Simulation summary

## ZrNbPd12Sb2 in I4/mmm
hybrid DFT (HSE06) results
DOS near E_F (about ±0.4 eV): 0.357 states/eV per atom

## Ir₅Lu₂B₄ in Fmmm
SOGGA11 results
DOS near E_F (about ±0.4 eV): 0.267 states/eV per atom

## ZrTi3O8 in Cm
hybrid DFT (HSE06) results
calculated lowest direct bandgap: 4.580 eV

## Cu₈Ta in I4/mmm
DFT (PBEsol) results
heat of formation: 0.12 eV per atom